Computed values

aqueous cleavage of the Si-H bond of Si(SiH3)3-H (a cluster model of silicon) by water (helped by F⁻), explicit solvation by 3 further H2O, 1 mol dm⁻³ etchant, by an associative mechanism; ωB97M-V/SMD//B3LYP-D4 (remark: this method missed its lab check); electronic energy of the adduct intermediate relative to the separated reactants 39.8 kJ/mol
oxidation of the Ge–Sn linkage in the GeSn model compound Ge(OH)₃–SnH₃ with AcOOH in H2O, 3 more waters included explicitly, 1 mol dm⁻³ etchant, oxidation proceeds stepwise; ωB97M-V/SMD//B3LYP-D4 (remark: this method missed its lab check); electronic energy of the adduct intermediate relative to the separated reactants -33.6 kJ/mol; electronic energy of the second transition state relative to the separated reactants (Sn-O forms, Ge-Sn breaks, O-O breaks and 2 H transfers) 33.4 kJ/mol